| Compound | Space group | Functional | Result |
|---|---|---|---|
| orthorhombic Ca₂Pt₂Cd | Immm | DFT-r2SCAN | volume 22 Å³ per atom |
| Li4TiAl2 | I4/mmm | DFT-r2SCAN | density 1.77 g/cm³; energy above competing phases 22 meV/atom; cohesive energy 2.78 eV/atom; states at Fermi level 0.45 per eV per atom |
| thortveitite (scandium disilicate) | - | DFT-HSE06 | calculated band gap 6.4 eV |
| cubic Ca₃CTe | Pm3̄m | DFT-HSE06 | calculated band gap 0.1 eV |
| delafossite copper gallium oxide | - | DFT-r2SCAN | hole mass in the heaviest direction 4.29 mₑ; holes' distance to the next band at their edge 0.98 eV; least vertical distance from the electrons' band to the next, near its edge 4.00 eV; holes' least distance to the next band, among the states near their edge 0.71 eV |
| TiNiP | Pnma | DFT-r2SCAN | density 6.19 g/cm³; cohesive energy 5.37 eV/atom; states at Fermi level 0.625 per eV per atom |
| rhombohedral MgAl₃Te₄I | R3m | r²SCAN+rVV10 | net magnetic moment 0.0 μB per atom |
| trigonal lead metavanadate | P3̄1m | DFT-r2SCAN | holes' distance to the next band at their edge 1.92 eV; electrons' least distance to the next band, among the states near their edge 0.48 eV; holes' least distance to the next band, among the states near their edge 1.81 eV; complexity factor of the electrons 7.2 |